DFT results

DFT-PBEsol predicts that neutral antisite Cu on the In sublattice (site 3 of 3) in CuIn5Pd6 in C2/m, #12 (calculated in a cell of 24 atoms) has a D(E) averaged from about 0.4 eV below to about 0.4 eV above EF of 0.383 states/eV per atom. DFT-r2SCAN gives Pb3SeTe2(010) in C2/c, #15 (film thickness 6.7 Å) a conduction band minimum below the vacuum level of 4.36 eV. r2SCAN+SOC predicts that the (110) surface of Mo5Pt4 in I4/mmm (17.7 Å film) (remark: doubtful: it includes the strain energy of another functional's geometry) has a specific surface energy of 2.31 J/m2. DFT-HSE06 gives neutral antisite P on the Ir sublattice (4-fold site) in GeIr2LaP in P4/nmm, #129 (30-atom cell, chemical potentials of the pure elements) (remark: doubtful: it includes the strain energy of another functional's geometry) an E_form of 1.38 eV. DFT-r2SCAN gives Y substituting for Hf in HfTa3C2 in P-3m1 (1 in 6) a lattice constant a of 6.314 Å, a c-axis lattice parameter of 5.051 Å, a doped-site bond distance d_avg, averaged over the 3 nearest neighbours of 2.394 Å and a ΔV_atom/V_atom of 1.150 %. DFT-r2SCAN predicts that the (110) surface of CaBiO2Cl in P21/m (10.2 Å film) has a calculated minimum direct band gap of 3.572 eV. DFT-PBEsol predicts that a neutral missing Au atom in AuCu4Gd in F-43m, #216 (24-atom cell, chemical potentials of the pure elements) has an E_form of 2.26 eV. DFT-r2SCAN gives Cd4SSe4Zn in I-4, #82 a median optical transition energy E_med of 5.573 eV and an enthalpy of mixing ΔH_mix from the I-4 end members ZnCd4Se5 and ZnCd4S5 of 2.460 meV atom⁻¹.